Computed values

We ran ωB97M-V//ωB97X-D3(BJ) on the gas-phase ion-pair formation e⁻ + SiEt(NMe2)3 → Si(NMe2)3⁺ + C2H5⁻ + e⁻ (remark: not checked against measurements) and found that its thermochemical threshold energy at 0 K is 8.86 eV.
When dissociative electron attachment to gas-phase MnO(OH) yielding Mn(OH)⁻ + O is calculated with ωB97M-V//ωB97X-D3(BJ) (remark: not checked against measurements; spin-contaminated), the thermochemical threshold energy at 0 K is 3.04 eV.
When the gas-phase ion-pair formation e⁻ + Mn(allyl)2 → Mn(allyl)⁺ + allyl⁻ + e⁻ is calculated with ωB97M-V//ωB97X-D3(BJ) (remark: not checked against measurements; a ground state's spin is unsure), the thermochemical threshold energy at 0 K is 8.38 eV.
We ran CCSD(T)//ωB97X-D3(BJ) on the electron-induced dipolar dissociation of gaseous Ta(O)H into H⁻ and TaO⁺ (remark: not checked against measurements; a ground state's spin is unsure) and found that its thermochemical threshold energy at 0 K is 9.64 eV.
When the gas-phase dissociative electron attachment e⁻ + BMe(OMe) → B(OMe) + CH3⁻ is calculated with B2GP-PLYP-D3(BJ)//ωB97X-D3(BJ) (remark: not checked against measurements), the thermochemical threshold energy at 0 K is 2.44 eV.
We ran B2GP-PLYP-D3(BJ)//ωB97X-D3(BJ) on the gas-phase dissociative ionization e⁻ + W(O)H → WO⁺ + H + 2 e⁻ (remark: not checked against measurements) and found that its thermochemical threshold energy at 0 K is 10.47 eV.
When the gas-phase ion-pair formation e⁻ + TaEtCl2 → TaEtCl⁺ (rearranged) + Cl⁻ + e⁻ is calculated with PBE0-D3(BJ)//ωB97X-D3(BJ) (remark: not checked against measurements; a ground state's spin is unsure), the thermochemical threshold energy at 0 K is 8.11 eV.
When the gas-phase dissociative ionization e⁻ + Ru(EtCp)(CO) → Ru(EtCp) + CO⁺ + 2 e⁻ is calculated with ωB97M-V//ωB97X-D3(BJ) (remark: not checked against measurements), the thermochemical threshold energy at 0 K is 16.43 eV.
We ran B2GP-PLYP-D3(BJ)//ωB97X-D3(BJ) on H⁻ production by DEA to gas-phase RhH(PF3)4 with Rh(PF3)4 as the neutral fragment (remark: not checked against measurements) and found that its thermochemical threshold energy at 0 K is 2.69 eV.
We ran PBE0-D3(BJ)//ωB97X-D3(BJ) on the GeI3⁺ + Br + 2e⁻ channel in electron ionization of gaseous GeBrI3 (remark: not checked against measurements) and found that its thermochemical threshold energy at 0 K is 10.52 eV.
When the gas-phase DEA channel InH3(OH2) + e⁻ → InH2(OH2)⁻ (as loosely bound fragments) + H is calculated with CCSD(T)//ωB97X-D3(BJ) (remark: not checked against measurements), the thermochemical threshold energy at 0 K is 1.55 eV.
We ran r2SCAN-D4//ωB97X-D3(BJ) on the gas-phase dissociative electron attachment e⁻ + C3H8 → iPr⁻ + H (parent molecule: propane) (remark: not checked against measurements) and found that its thermochemical threshold energy at 0 K is 4.31 eV.
We ran B2GP-PLYP-D3(BJ)//ωB97X-D3(BJ) on the gas-phase DEA channel Mo(PF3)5 + e⁻ → Mo(PF3)4 + PF3⁻ (remark: not checked against measurements) and found that its thermochemical threshold energy at 0 K is 2.17 eV.
We ran ωB97M-V//ωB97X-D3(BJ) on the gas-phase dissociative electron attachment e⁻ + Rh(hfac)(C2H4)2 → Rh(C2H4)2 + hfac⁻ (hfac: hexafluoroacetylacetonato) (remark: not checked against measurements) and found that its thermochemical threshold energy at 0 K is 0.00 eV.
We ran CCSD(T)//ωB97X-D3(BJ) on Ga⁻ formation from gaseous Ga(SH) by electron attachment with loss of neutral SH (remark: not checked against measurements; an atom's spin-orbit lowering may be too small) and found that its thermochemical threshold energy at 0 K is 3.28 eV.
We ran B2GP-PLYP-D3(BJ)//ωB97X-D3(BJ) on the gas-phase dissociative ionization e⁻ + ZrF4(PMe3) → ZrF4 + PMe3⁺ + 2 e⁻ (remark: not checked against measurements) and found that its thermochemical threshold energy at 0 K is 8.64 eV.
When Cl⁻ production by DEA to gas-phase ZrH3Cl with ZrH3 as the neutral fragment is calculated with B2GP-PLYP-D3(BJ)//ωB97X-D3(BJ) (remark: not checked against measurements), the thermochemical threshold energy at 0 K is 1.80 eV.
We ran PBE0-D3(BJ)//ωB97X-D3(BJ) on the gas-phase dissociative electron attachment e⁻ + PHMe → PH + CH3⁻ (remark: not checked against measurements) and found that its thermochemical threshold energy at 0 K is 2.94 eV.
We ran CCSD(T)//ωB97X-D3(BJ) on the gas-phase dissociative ionization e⁻ + MoO2MeCl → Mo(O)MeCl⁺ + O + 2 e⁻ (remark: not checked against measurements; some of this molecule's thresholds have a large triples correction) and found that its thermochemical threshold energy at 0 K is 14.92 eV.
We ran B2GP-PLYP-D3(BJ)//ωB97X-D3(BJ) on dissociative electron attachment to gas-phase Pt(CO)2(PH3) producing Pt(CO)2⁻ and PH3 (remark: not checked against measurements) and found that its thermochemical threshold energy at 0 K is 0.11 eV.
When the gas-phase dissociative ionization e⁻ + AgI → Ag⁺ + I + 2 e⁻ is calculated with CCSD(T)//ωB97X-D3(BJ) (remark: not checked against measurements; includes a large, rough spin-orbit shift), the thermochemical threshold energy at 0 K is 9.91 eV.
When the gas-phase dissociative electron attachment e⁻ + Ni(dmap) → Ni⁻ + dmap (dmap: 1-dimethylamino-2-propoxo) is calculated with r2SCAN-D4//ωB97X-D3(BJ) (remark: not checked against measurements; the double hybrid and the other functionals disagree), the thermochemical threshold energy at 0 K is 2.57 eV.
When the gas-phase dissociative electron attachment e⁻ + Ga(O)H → GaO⁻ + H is calculated with CCSD(T)//ωB97X-D3(BJ) (remark: not checked against measurements), the thermochemical threshold energy at 0 K is 0.44 eV.
When the gas-phase dissociative electron attachment e⁻ + SiMeI2 → SiI2⁻ + CH3 is calculated with ωB97M-V//ωB97X-D3(BJ) (remark: not checked against measurements), the thermochemical threshold energy at 0 K is 0.33 eV.